With r2SCAN, we obtain for a Hf atom occupying a Ti lattice site (Hf_Ti) in Ti₂VO₅ (C2/c) (1 out of 8) a substitutional energy of -0.78 eV.
Calculations on an Au atom occupying a Cu lattice site (Au_Cu) in MgCuIn₄ (I4/mcm) (1 out of 4) with r2SCAN yield a substitutional energy of -0.87 eV.
Calculations on a Sb atom occupying a Ga lattice site (Sb_Ga) in rock-salt gallium monotelluride (Fm3̄m) (1 out of 16) with TM (remark: doubtful: it includes the strain energy of another functional's geometry) yield a substitutional energy of 0.45 eV.
Calculations on an I atom occupying a S lattice site (I_S) in platinous sulfide (P4₂/m) (1 out of 16) with MACE-MPA-0 (machine-learned potential) yield a substitutional energy of 1.76 eV.
With PBEsol, we obtain for a Mn atom occupying a Ti lattice site (Mn_Ti) in TiAu₂ (I4/mmm) (1 out of 9) a substitutional energy of 1.30 eV.
Calculations on Sn substituting for Si in B20 NiSi (P213) (1 in 16) with LDA (remark: doubtful: it includes the strain energy of another functional's geometry) yield a substitutional energy of 1.56 eV.
Calculations on a Bi atom occupying a Ge lattice site (Bi_Ge) in BaInAuGe₂ (I4mm) (1 out of 10) with PBEsol yield a substitutional energy of 0.13 eV.
Calculations on a Br atom occupying a Se lattice site (Br_Se) (next to 1 Cd, 2 Pb and 3 Sn) in PbCdSn₂Se₄ (P2/m) (1 out of 16) with MACE-MPA-0 (machine-learned potential) yield a substitutional energy of -0.28 eV.
Calculations on a Ge atom occupying a Ga lattice site (Ge_Ga) (site 3 of 4) in Ga₂PAs (P1) (biaxially strained by +2% in the (010) plane ({110} in cubic notation), substituted fraction 1/16) with PBEsol+D3 (remark: doubtful: it includes the strain energy of another functional's geometry) yield a substitutional energy of 1.31 eV.
With r2SCAN, we obtain for an In atom occupying a Sc lattice site (In_Sc) (next to 4 As and 2 S) in Sc₄As₃S (Cmmm) (1 out of 16) a substitutional energy of 3.87 eV.
Calculations on In substituting for Sn in Cu2Sn (P4/nmm) (1 in 8) with PET-OMat-S (machine-learned potential) yield a substitutional energy of 0.17 eV.
Calculations on Sn substituting for In (site 2 of 2) in Sc12ZrIn3 (P4/mmm) (1 in 6) with HSE06 yield a substitutional energy of -0.46 eV.
Calculations on a Re atom occupying a Ti lattice site (Re_Ti) in titanium monosulphide (P6̄m2) (1 out of 18) with PET-OMat-S (machine-learned potential) yield a substitutional energy of 3.94 eV.
Calculations on a S atom occupying an O lattice site (S_O) (site 2 of 2) in scandium orthoaluminate perovskite (Pnma) (1 out of 24) with MACE-MPA-0 (machine-learned potential) yield a substitutional energy of 5.25 eV.
With r2SCAN, we obtain for a Zn atom occupying an Al lattice site (Zn_Al) in La₂FeAlO₆ (C2/m) (1 out of 4) (remark: not the ground state) a substitutional energy of 5.24 eV.
With r2SCAN, we obtain for a Zr atom occupying a Ti lattice site (Zr_Ti) in L12 TiPt₃ (Pm3̄m) (1 out of 8) a substitutional energy of -0.64 eV.
Calculations on Br substituting for Se (site 2 of 3) in Re2SSe3 (P-1) (1 in 18) with r2SCAN+D3(BJ)-ATM yield a substitutional energy of 0.87 eV.
With r2SCAN+D3(BJ), we obtain for Be substituting for Ge in rutile GeO2 (P42/mnm) (1 in 8) a substitutional energy of 3.33 eV.
With r2SCAN, we obtain for a Sb atom occupying a Si lattice site (Sb_Si) (site 3 of 10) in Si₅C (Cm) (1 out of 30) a substitutional energy of 1.73 eV.
Calculations on a Li atom occupying an Ag lattice site (Li_Ag) in Ag₂CuSbSe₄ (I4̄2m) (1 out of 8) with LDA (remark: doubtful: it includes the strain energy of another functional's geometry) yield a substitutional energy of -2.06 eV.
Calculations on an As atom occupying a vanadium lattice site (As_V) in D022 vanadium trialuminide (1 out of 9) with PBEsol yield a substitutional energy of 2.75 eV.
Calculations on a F atom occupying an O lattice site (F_O) in matlockite-type yttrium oxide chloride (1 out of 8) with r2SCAN yield a substitutional energy of 2.21 eV.
Calculations on an Ir atom occupying a Pt lattice site (Ir_Pt) (11-fold site) in Pt₅SnP (P4/mmm) (1 out of 20) with HSE06 yield a substitutional energy of 0.09 eV.
Calculations on a Ge atom occupying a Si lattice site (Ge_Si) in C3S (P6₃mc) (1 out of 4) with r2SCAN+SOC yield a substitutional energy of 3.77 eV.
With LDA, we obtain for Sr substituting for Zr (8-fold site) in Zr3GeO8 (I-42m) (1 in 6) (remark: doubtful: it includes the strain energy of another functional's geometry) a substitutional energy of 7.31 eV.
Calculations on Co substituting for Rh in NbRhNi4 (F-43m) (1 in 4) with PET-OMat-S (machine-learned potential) yield a substitutional energy of 0.73 eV.
Calculations on Zn substituting for Ag in Ag4SSe (P4mm) (1 in 16) with SevenNet-0 (machine-learned potential) yield a substitutional energy of -0.47 eV.
With SevenNet-0 (machine-learned potential), we obtain for N substituting for O in SrHOBr (C2/m) (1 in 8) a substitutional energy of 4.91 eV.
Calculations on an As atom occupying a Se lattice site (As_Se) (site 1 of 5) in Nb₂Mo₂S₃Se₅ (Cm) (1 out of 15) with LDA (remark: doubtful: it includes the strain energy of another functional's geometry) yield a substitutional energy of 1.46 eV.
Calculations on a Ti atom occupying a Zr lattice site (Ti_Zr) in HfZrIr₆ (P4/mmm) (1 out of 4) with r2SCAN+SOC (remark: doubtful: it includes the strain energy of another functional's geometry) yield a substitutional energy of 0.17 eV.
With PBEsol, we obtain for a Cu atom occupying a Rh lattice site (Cu_Rh) in FeRh₂In (Fm3̄m) (1 out of 16) a substitutional energy of 0.81 eV.
With PBEsol, we obtain for Bi substituting for Sn (next to 2 S and 4 Te) in TiSn3S4Te4 (C2) (1 in 6) a substitutional energy of 0.31 eV.